DFT results

Ta₂NbAl₉ [No. 69] was studied in MACE-MPA-0 (machine-learned potential), where its formation energy equals -0.37 eV/atom.
Within rVV10, Zr₂Ti₃N₅ [No. 12] (remark: doubtful: it includes the strain energy of another functional's geometry) is found to have a formation energy of -1.74 eV/atom.
TiZn2 [Fd-3m] (started as Fd-3m) was studied in DFT-PBEsol, where its formation energy equals -0.21 eV/atom.
Within DFT (LDA), Zr₄CN₃ [No. 65] is found to have a formation energy of -1.91 eV/atom.
Within DFT-r2SCAN, NiIn₃ [No. 194] is found to have a formation energy of 0.07 eV/atom.
Na₂FeO₂F [No. 164] was studied in PBE+U, where its formation energy equals -2.18 eV/atom.
Pb₂FeTaO₆ [No. 123] was studied in DFT-PBE (remark: not the ground state), where its formation energy equals -1.77 eV/atom.
In₃Ga₄N₇ [No. 160] was studied in PET-OMAD-S (machine-learned potential), where its formation energy equals -0.28 eV/atom.
Within TPSS, CsRe₂O₆ [No. 227] (remark: doubtful: it includes the strain energy of another functional's geometry) is found to have a formation energy of -1.59 eV/atom.
Within WC, Ti₃VO₈ [No. 12] is found to have a formation energy of -3.11 eV/atom.
Within DFT (LDA), Ce₃Ga [No. 221] is found to have a formation energy of -0.20 eV/atom.
A two-dimensional structure of BiSbSe₃ was studied in SevenNet-l3i5 (machine-learned potential), where its formation energy equals -0.32 eV/atom.
Within DFT-r2SCAN, Zr₃Nb₃SnSb [No. 146] (remark: doubtful: it includes the strain energy of another functional's geometry) is found to have a formation energy of -0.31 eV/atom.
NaLiSO₄ [No. 173] was studied in DFT-r2SCAN (remark: doubtful: it includes the strain energy of another functional's geometry), where its formation energy equals -2.01 eV/atom.
Within DFT (LDA), Ta₂Hf₃Si [No. 194] (remark: doubtful: it includes the strain energy of another functional's geometry) is found to have a formation energy of 0.06 eV/atom.
Within PET-OMat-S (machine-learned potential), Co₂NiSi₃ [No. 164] is found to have a formation energy of -0.37 eV/atom.
Within DFT (LDA), Mo2SSe3 [P-3m1] (P-3m1 order with 20% unlike pairs) (remark: doubtful: it includes the strain energy of another functional's geometry) is found to have a formation energy of -0.82 eV/atom.
Within DFT-PBE, NaNdBiI [No. 123] (remark: doubtful: the run may have ended in a false, metastable or unconverged electronic or spin state) is found to have a formation energy of -0.90 eV/atom.
Within DFT (LDA), Ti₂Ni₂AlP [No. 160] is found to have a formation energy of -0.76 eV/atom.
Within BLYP+D3, Rb₂Au₂I₃Cl₃ [No. 42] is found to have a formation energy of -1.15 eV/atom.
Within PET-OMAD-S (machine-learned potential), Ba2AsSbS6 [Fm-3m] is found to have a formation energy of -0.90 eV/atom.
Within PBE+D3(BJ), InGaSeTe [P-6m2] is found to have a formation energy of -0.40 eV/atom.
Within rSCAN, Ti4Co7Ge3Si3 [R3m] (remark: doubtful: it includes the strain energy of another functional's geometry) is found to have a formation energy of -0.57 eV/atom.
Within DFT-PBEsol, SnGeSi2O8 [Immm] is found to have a formation energy of -2.16 eV/atom.
Ti2PdZn [P4/mmm] was studied in rVV10, where its formation energy equals -0.32 eV/atom.
Within DFT-PBE, TaNbN₂ [No. 25] (remark: doubtful: it includes the strain energy of another functional's geometry) is found to have a formation energy of -1.16 eV/atom.
Sn₆Pb₂SSe₅Te₂ [No. 6] was studied in DFT-PBEsol, where its formation energy equals -0.41 eV/atom.
Pb₂Si₃C₅ [No. 156] was studied in optB88-vdW, where its formation energy equals 0.71 eV/atom.
Within DFT-PBE, Ca4PTaS8 [C2/m] is found to have a formation energy of -1.28 eV/atom.
Pd4GeSi [P-6m2] was studied in vdW-DF-C09 (remark: doubtful: it includes the strain energy of another functional's geometry), where its formation energy equals -0.46 eV/atom.
AuAlSe₂ [No. 194] was studied in DFT-PBE, where its formation energy equals -0.53 eV/atom.
Mg4TeSSe2 [Pm] was studied in DFT-PBEsol, where its formation energy equals -1.15 eV/atom.